Simulation summary

| crystal | space group | system | method | calculated widest gap near the Fermi level [eV] | calculated gap between filled and empty levels [eV] |
|---|---|---|---|---|---|
| InGa2AlAs4 | Pmm2 | Si substituting for Ga (site 1 of 2), 1 in 8 | WC | 0.373 | 0.000 |